DFT results

gallium(I) tetrachloroaluminate (space group P2_1/c, no. 14), Se at the Cl position (site 2 of 4), 1 in 16 | B1WC | calculated max. energy gap near E_F 2.541 eV | calculated E_gap (HOMO-LUMO) 1.472 eV | total spin moment m_s of the cell 1 Bohr magnetons | maximum local spin moment 0.320 Bohr magnetons
Ni2AsPO8 (space group Imm2, no. 44) | DFT-HSE06 | maximum local spin moment 1.115 Bohr magnetons
(110) CoPd2Al3 surface (space group P4/mmm, no. 123), 8.2 Å film | DFT-HSE06 | net magnetic moment μ 0.2 μ_B/atom
U2Ir2In (space group P4/mbm, no. 127), Cd at the In position, 1 in 6 | DFT-PBEsol (remark: doubtful) | total spin moment m_s of the cell 4.408 Bohr magnetons
Ag2CuSbTe4 (space group I-42m), (100) surface, 6.2 Å film | DFT-PBEsol | density of states N(E) averaged over approximately E_F ± 0.2 eV 0.573 states/eV per atom
(101) Tl2SeI4 surface (space group I4/mmm, no. 139), 5.9 Å film | DFT-HSE06 | E_surf 0.0 J/m^2
GaAl7As8 (space group Pmm2, no. 25) | DFT-r2SCAN (remark: doubtful) | m_e* 0.34 m₀
Ti3Nb3C2N4 (space group Pm, no. 6), neutral N-site vacancy (next to 5 Nb and 1 Ti), 24-atom cell | DFT-r2SCAN | density of states N(E) averaged over approximately E_F ± 0.4 eV 0.373 states/eV per atom
Zn3PBrI2 (space group Pm, no. 6) | DFT-HSE06 | calculated max. energy gap near E_F 2.660 eV | calculated E_gap (HOMO-LUMO) 2.660 eV
AgIn4 (space group I4/m), (100) surface, 3.4 Å film | HISS | calculated band gap 0.0 eV
Ca2Pt2Ge (space group Fdd2) | MACE-MPA-0 (machine-learned potential) | cell volume per atom 22 Å³ per atom
alpha-BiSeO3Cl, neutral interstitial F, 24-atom cell | DFT-r2SCAN | largest host-atom relaxation distance 0.522 Å
MnRuNiAl (space group F-43m, no. 216) | r2SCAN+rVV10 | density of states N(E) averaged over approximately E_F ± 0.4 eV 0.519 states/eV per atom | spin polarization around the Fermi energy 76.85 % | maximum local spin moment 3.461 Bohr magnetons
MnIr2Al3 (space group P4/mmm, no. 123), Ge at the Al position (8-fold site), 1 in 12 | DFT-HSE06 | density of states N(E) averaged over approximately E_F ± 0.4 eV 0.227 states/eV per atom | spin polarization around the Fermi energy -45.32 % | total spin moment m_s of the cell 12.28 Bohr magnetons | maximum local spin moment 3.630 Bohr magnetons
Sn3Se4 (space group R-3m, no. 166) | vdW-DF-cx | density of states N(E) averaged over approximately E_F ± 0.2 eV 0.469 states/eV per atom
In3Ga2P2Sb3 (space group R3m, no. 160) | PET-OMAD-S+D3(BJ) (machine-learned potential) | cell volume per atom 27 Å³ per atom
Ti3Pt2PdZnIn2 (space group Amm2), neutral Pt vacancy, 27-atom cell | DFT-PBEsol | density of states N(E) averaged over approximately E_F ± 0.4 eV 0.738 states/eV per atom
Zn2GeTe4 (space group I-42m), (101) surface, 16.0 Å film | HSEsol | ionization potential (IP) 5.7 eV
MgZn7SSe7 (space group Cm, no. 8), neutral antisite Mg on the Zn sublattice (site 5 of 5), 32-atom cell, from the pure elements | DFT-PBEsol | E_f -1.1 eV
Al5N3As2 (space group C2, no. 5) | DFT-HSE06 | cell volume per atom 14 Å³ per atom
(100) Fr2Na3Br5 surface (space group C2/m, no. 12), 13.2 Å film | DFT-r2SCAN | conduction band minimum below the vacuum level 1.3 eV
In4Se3S (space group P2/m, no. 10) | rVV10 | minimum optical phonon frequency ω_min at the Γ point (imaginary modes negative) 16.63 cm⁻¹
CoNi5 (space group P2/m) | OFR2 | net magnetic moment μ 0.8 μ_B/atom
(100) strontium molybdate surface (space group Cmcm, no. 63), 11.4 Å film | HSE12 | ionization potential (IP) 8.8 eV